BaSrNiWO6 [F-43m, #216] (+0.8% uniaxial deformation along [001]) was studied in PET-OMat-S (machine-learned potential), where its V/N equals 13.4 A^3/atom.
CdHg4S5 [R3m] was studied in MACE-MPA-0 (machine-learned potential), where its V/N equals 27.0 A^3/atom.